{"compound": "Ca2CuIn", "space_group": "Amm2", "method": "r²SCAN", "V/N [Å^3/atom]": 26.3}
{"compound": "Ti2AsF", "space_group": "P21/m", "method": "r2SCAN+rVV10", "remark": "the magnetic order is undecided", "net magnetic moment μ [μ_B/atom]": 0.04}